First-principles data

Q: What does DFT-r2SCAN give for Ta3Si2N6 (P63/mmc)?
A: The theoretical density is 9.58 g/cc, the ΔE vs. competing phases is 73 meV/atom, the cohesive energy E_c is 6.87 eV atom⁻¹ and the total density of states (TDOS) at E_F is 0.32 per eV per atom.

Task: estimate the anisotropic Eliashberg theory in r2SCAN result for Ti2Nb2C3Cl2 (P-3m1) (spin-orbit: if heavy).
Answer: anisotropic Eliashberg T_c (r2SCAN, with any spin-orbit correction) 8.7 K

Q: What does DFT-r2SCAN give for ZnSi2PN5 (P21)?
A: The enthalpy of formation is -0.8 eV atom⁻¹.

Q: What does r2SCAN+rVV10 give for GaBiTe (R-3m)?
A: The net magnetization is 0.0 Bohr magnetons per atom.

Task: estimate the Boltzmann equation in r2SCAN result for Mg5SrP4 (P-3m1).
Answer: relative coherence contribution to the lattice thermal conductivity at 300 K (BTE, r2SCAN) 11.29 %, r2SCAN Boltzmann-transport lattice thermal conductivity anisotropy (highest/lowest direction) at 300 K 1.14, minimum principal component of κ_ph(300 K) from the BTE at the r²SCAN level 2.13 W/(m K), average relative linewidth ⟨Γ/ω⟩ at 300 K from the r2SCAN phonon Boltzmann equation 3.49 % and κ_l,avg at T = 300 K (r²SCAN) 2.3 W/(m K)

Task: estimate the r2SCANh result for PrCuO2 (R-3m) (remark: 4f moments left out).
Answer: net magnetization 0.0 Bohr magnetons per atom

Q: What does r2SCAN+rVV10 give for Ga2In6SeS7 (R3m)?
A: The max. AOFM for longitudinal acoustic waves is 853.50 10⁻¹⁵ s³/kg, the maximum Brillouin figure of merit n⁷p²/(ρv) is 1681 10⁻⁹ m² s/kg, the dn_avg/dP is 63.96 10⁻³ per GPa and the maximum stress-optic coefficient is 102.96 per TPa.

Task: estimate the r2SCAN+rVV10 result for Sn4In8Cd4AsP15 (Cm) (temperature: 300).
Answer: maximum directional lattice thermal conductivity at 300 K from the Boltzmann transport equation with r2SCAN 21.19 W/(m K), isotopically pure average lattice thermal conductivity at 300 K (r2SCAN, BTE) 20.67 W/(m K), fractional four-phonon contribution to the inverse lifetime of heat-carrying phonons at 300 K from Boltzmann transport theory at the r2SCAN level 16.7 %, cutoff MFP giving half of the total lattice thermal conductivity at 300 K by the BTE with the r2SCAN meta-GGA 540.2 nm, a-axis lattice thermal conductivity at 300 K (r2SCAN, phonon BTE) 20.69 W/(m K) and b-axis lattice thermal conductivity at 300 K from the Boltzmann transport equation with r2SCAN 18.69 W/(m K)

Task: estimate the r2SCAN+rVV10 result for InDyI3Br (P21/c).
Answer: enthalpy of formation -1.3 eV atom⁻¹

Q: What does Boltzmann equation in r2SCAN+rVV10 give for Pb4BaSe5 (I4/m) (temperature: 300)?
A: The average relative linewidth ⟨Γ/ω⟩ at 300 K from the r2SCAN phonon Boltzmann equation is 14.46 %.

Q: What does DFT-PBEsol give for Be15Pd2Fe(10-10) surface (P3m1)?
A: The surface energy γ is 2.5 J m-2.

Task: estimate the DFT-r2SCAN result for AlRu3Sc4 (Im-3m).
Answer: theoretical density 6.24 g/cc, ΔE vs. competing phases 57 meV/atom, cohesive energy E_c 5.39 eV atom⁻¹ and total density of states (TDOS) at E_F 0.59 per eV per atom